Simulation summary

DFT-PBEsol gives the band of the O-H stretch of OH bonded to Ge (one mode per cell) at the reacting site after the step H2O(g) → OH* + H* (at the two atoms of one dimer (bare Ge and bare Ge)) on otherwise H-covered Si(001)-2×1 (2.4 nm² cell) (remark: not checked against measurements; the product may have lower forms; rough, from few k-points) an absolute IR intensity A per cell (E ∥ surface, both directions summed) of 27 km/mol.
DFT-PBEsol gives the band of the antisymmetric Si-H stretch of SiH3 bonded to O (one mode per cell) at the reacting site after the step Hf-O-H* + SiH3(NiPr2) → Hf-O-SiH3* + HNiPr2 (earlier: HfCl4 binds at O-H and loses Cl as HCl, then H2O replaces the grafted group's Cl with OH, releasing HCl (three times)) on SiO₂(101) (α-cristobalite, 4.9 single silanols/nm²) (in-plane cell area of 1.6 nm²) (remark: not checked against measurements; the product may have lower forms; rough, from few k-points) an absolute IR intensity A per cell (E ∥ surface, both directions summed) of 55 km/mol.